r2SCAN gives cubic YbNi4In [F-43m, no. 216] a total magnetic moment per atom of 0.1 μB per atom.
r2SCAN+D4 gives IrTeCl [P21/m] a ρ of 8.16 g cm⁻³.
a learned potential, which relaxed it where DFT didn't gives cubic Ca3Zn3Sb4 [I-43d, no. 220] a volume V from ML-potential-only geometry optimization of 24.08 Å3/atom, a formation energy of the structure optimised solely with a machine-learnt potential of -0.666 eV per atom and a MLIP E_hull (MLIP-relaxed structure) of 74 meV/atom.
r2SCAN gives tetragonal Mn2CoP2 [P42/nmc, no. 137] an E_form of -0.6 eV per atom.